First-principles data

DFT-r2SCAN gives La<sub>2</sub>Sr<sub>3</sub>N<sub>4</sub> (101) (C2/m) (terminated by 2 N (out of SrLaN<sub>2</sub>) over Sr, SrLaN (out of SrLaN<sub>2</sub>) and SrLaN<sub>2</sub> and, on the other side, terminated by N (out of SrLaN<sub>2</sub>) over SrLa (out of SrLaN<sub>2</sub>) and SrLaN<sub>2</sub>) a mean surface energy of 0.63 J/m² and a mean tensile surface stress averaged over directions of 0.7 N/m.

r2SCAN with HSE06 band edges gives Ca on Y's site in xenotime YPO4 (I41/amd) (remark: further charges may be stable) an emission width at 300 K (electron capture at charge 0) of 0.77 eV.

r2SCAN with HSE06 band edges predicts that a Si<sub>Al</sub> center in ordered In<sub>1.5</sub>Al<sub>0.5</sub>O<sub>3</sub> (R-3) (site 3a at 0 0 0) (remark: further charges may be stable) has a transition level above valence band (+1/0) of 3.31 eV and a transition level below conduction band (+1/0) of 0.03 eV.

r2SCAN+rVV10 predicts that BiOS (101) (I4/mmm) (terminated by Bi over O, from the bulk band edges) has an ionization potential of 4.16 eV.

DFT-HSE06 gives FeCoBrCl<sub>4</sub> (C2/m) a calculated layer band gap of 2.31 eV.

DFT-r2SCAN predicts that the (001) surface of Ca4Ti3O10 (Pbca) (ending in O over Ca, from the bulk band edges) has an electron affinity of 1.68 eV.

r2SCAN+rVV10 with HSE06 band edges gives a H<sub>i</sub> center in Ca<sub>2</sub>Sb (I4/mmm) (in the growth that favours it most) (remark: further charges may be stable) a formation energy with Fermi level at valence band top (charge +1) of -0.01 eV.

DFT-r2SCAN predicts that a substitutionally disordered alloy of (Mg<sub>0.619</sub>Pd<sub>0.381</sub>)<sub>2</sub>Si (Fm-3m) (remark: The cell didn't keep the structure that is given, since its atoms moved up to 1.2 Å from their sites, so its values are those of a distorted form) has a mixing energy of 85.6 meV/atom, an interaction parameter of 0.545 eV per shared site, a net spin moment of 0.00 μB/atom, a density of 4.14 g/cm³ and a volume above Vegard's law of -0.8 %.